Computed values

| crystal | symmetry | system | theory | remark | result |
|---|---|---|---|---|---|
| Heusler Ni2TiSn | - | - | MS2 | - | magnetization M 0.00 Bohr magnetons per atom |
| Ca1 Ge2 Mg1 O6 | C2/c | Li substitutional on Mg | r2SCAN with HSE06 band edges | - | (2+/3+) thermodynamic transition level above the valence band edge 0.42 eV |
| Cl3 K6 O1 | R-3c | - | r2SCAN+rVV10 | - | minimum potassium–oxygen bond distance d_min 2.55 angstrom; minimum potassium–chlorine bond distance d_min 3.20 angstrom |
| a-Ti0.8Zr0.2O2/Si3Ge interface | - | - | DFT (r2SCAN) | a learned potential made the glass; this method failed its lab check | density ρ of the insulating film 3.674 g/cm^3; ε_inf (insulator) 4.590 |
| Ca1 Fe2 P2 | I4/mmm | - | r2SCAN + SOC | - | μ_orb of Fe (spins ∥ [1 −1 0]) 0.050 μ_B; μ_orb of Fe (spins ∥ c) 0.040 μ_B |
| Au1 Ca4 N2 Sn1 | Amm2 | - | DFT (r2SCAN) | - | V_zz(Au) -43.2 ×10²¹ V/m²; Au-site field-gradient asymmetry parameter 0.09; Au NQCC (absolute value) 571 MHz; highest ν_NQR(Au) 286 MHz |
| Al2CO | I-42d | - | DFT (r2SCAN) | - | NLO coefficient d_powder 1.11 pm/V; maximum second-order NLO coefficient d for co-polarized fundamental and SH waves 1.52 pm/V; nonlinear optical Miller delta δ_M 0.016 pm/V |
| TaCo2Pd | P4/mmm | - | r2SCAN + SOC | - | μ_orb of Ta (spins ∥ c) -0.017 μ_B; m_orb(Ta) for M ∥ a -0.016 μ_B |
| Hf2TlC | P63/mmc | electrons | HSE06 + SOC | - | thermoelectric power at 600 K and a carrier density of 1e+18 cm⁻³ 5 uV/K; thermoelectric power at 600 K and a carrier density of 1e+19 cm⁻³ 5 uV/K; thermoelectric power at 600 K and a carrier density of 1e+20 cm⁻³ 4 uV/K; thermoelectric power at 600 K and a carrier density of 1e+21 cm⁻³ 1 uV/K |
| Bi1 Sc1 Te3 | R3m | - | HSE06 + SOC | - | undoped Seebeck coefficient at 900 K in the density-of-states scattering model 8 uV/K |
| KPuSnF6 | P3 | - | DFT (r2SCAN) | - | calculated band gap including spin-orbit coupling 0.34 eV |
| Ir1 Mo1 Ta2 | P4/mmm | - | DFT (r2SCAN) | - | V_zz(Ta) -3.40 ×10²¹ V/m²; Ta-site field-gradient asymmetry parameter 0.04; Ta NQCC (absolute value) 261 MHz; highest ν_NQR(Ta) 55.9 MHz |
| Ru2PdPt3 | P4/mmm | - | r2SCAN + SOC | - | anisotropy constant K 1.70 MJ/m³; anisotropy energy E_ani 0.47 meV per magnetic atom; magnetic anisotropy field H_K 18 T; magnetic hardness parameter κ 6.20; theoretical (BH)_max 11 kJ/m³ |
| Ag2 S4 Si1 Sr1 | I222 | - | DFT (r2SCAN) | - | RMS atomic displacement (Ag, a axis, 298 K) 0.123 angstrom; root mean square displacement (RMSD) of Ag along the crystallographic b axis at 298 K 0.150 angstrom; root mean square atomic displacement (Ag, ∥ c, 298 K) 0.203 angstrom; RMS atomic displacement (Sr, a axis, 298 K) 0.144 angstrom; root mean square displacement (RMSD) of Sr along the crystallographic b axis at 298 K 0.133 angstrom; root mean square atomic displacement (Sr, ∥ c, 298 K) 0.106 angstrom |
| As3 Sn1 Te6 | P21/m | - | r2SCAN+rVV10 | - | elastic tensor component C15 -0.5 GPa; elastic tensor component C25 0.0 GPa |
| BaCa2Al | P4/mmm | - | DFT (r2SCAN) | - | V_zz(Ba) -9.50 ×10²¹ V/m²; Ba NQCC (absolute value) 54.2 MHz; highest ν_NQR(Ba) 27.1 MHz; V_zz(Ca) 0.12 ×10²¹ V/m²; Ca NQCC (absolute value) 0.116 MHz; highest ν_NQR(Ca) 0.025 MHz |
| Au3 Ni4 O12 Y1 | Im-3 | 197Au Mössbauer spectrum | DFT (r2SCAN) | - | gold quadrupole splitting Δ -1.28 mm/s; V_zz(Au) -12.0 ×10²¹ V/m²; Au-site field-gradient asymmetry parameter 0.21 |
| Ba1 Cr2 In1 O8 | P-3 | - | DFT (r2SCAN) | - | spin-wave stiffness coefficient 335 meV Å²; exchange stiffness 0.73 pJ/m |
| Ag1 Mg1 O4 P1 | I-4 | - | DFT (r2SCAN) | - | root mean square atomic displacement (O, ∥ c, 298 K) 0.130 angstrom; root mean square atomic displacement (O, ⊥ c, 298 K) 0.114 angstrom |
| Au1 Pt3 Sn6 | R-3m | 197Au Mössbauer spectrum | DFT (r2SCAN) | - | gold quadrupole splitting Δ -2.69 mm/s; V_zz(Au) -25.4 ×10²¹ V/m²; Au-site field-gradient asymmetry parameter 0.00 |
| Al2 Ca2 Hf2 O9 | Pbcn | Nb substitutional on Hf, in the growth limit that most favours this defect | r2SCAN with HSE06 band edges | - | E_form at the VBM (q = +1) -3.73 eV; E_form at the VBM (q = 0) 0.70 eV; E_form at the VBM (q = -1) 6.02 eV; E_form at the VBM (q = -2) 12.11 eV; E_form at the VBM (q = -3) 18.88 eV |
| Ni2MnAl | Fm-3m | neutral Al vacancy, Al-rich | DFT (r2SCAN) | ends as Ni on Al's site beside a vacancy of Ni | formation enthalpy 2.61 eV |
| Mg2Ir2Si | Immm | - | DFT (r2SCAN) | - | Ir NQCC (absolute value) 799 MHz; highest ν_NQR(Ir) 400 MHz |
| Ge2 In6 Ir1 | P-62m | - | DFT (r2SCAN) | - | V_zz(Ir) 7.84 ×10²¹ V/m²; Ir-site field-gradient asymmetry parameter 0.00; Ir NQCC (absolute value) 155 MHz; highest ν_NQR(Ir) 77.3 MHz |
| Nb3Au | Pm-3n | - | DFT (r2SCAN) | - | first (lowest) plasmon energy 13.66 eV |
| Ag1 Cs2 Cu1 F6 | I4/mmm | - | DFT (r2SCAN) | - | effective mass of electrons in the (001) plane 8.9 m_0; effective mass of electrons along the crystallographic c axis 0.56 m_0 |
| RbSnIO6 | P6322 | - | DFT (r2SCAN) | - | single-axis rms displacement u_rms (Rb, 298 K) 0.133 angstrom; single-axis rms displacement u_rms (Sn, 298 K) 0.087 angstrom; single-axis rms displacement u_rms (I, 298 K) 0.081 angstrom; single-axis rms displacement u_rms (O, 298 K) 0.104 angstrom |
| O3 Te1 | P6322 | - | DFT (r2SCAN) | - | root mean square atomic displacement (Te, ∥ c, 298 K) 0.045 angstrom; root mean square atomic displacement (Te, ⊥ c, 298 K) 0.049 angstrom; root mean square atomic displacement (O, ∥ c, 298 K) 0.073 angstrom; root mean square atomic displacement (O, ⊥ c, 298 K) 0.069 angstrom |
| Cs2LiCoO4 | Fddd | - | r2SCAN+U shifted to the HSE06 gap | - | E_onset (direct absorption, α = 10/μm) 3.21 eV |
| As1 Ru1 V1 | P-62m | - | r2SCAN + SOC | - | m_orb(V) for M ∥ a -0.002 μ_B; μ_orb of V (spins ∥ [120]) -0.002 μ_B |
| La2 Ru1 Si2 | C2/m | - | DFT (r2SCAN) | - | magnetization M 0.00 Bohr magnetons per atom |
| Ba2(CN2)Cl2 | C2/m | at 300 K | r2SCAN+rVV10 | - | lattice thermal conductivity (κ_l) along [100] 3.9 W/(m·K); κ_lat (b axis) 3.8 W/(m·K) |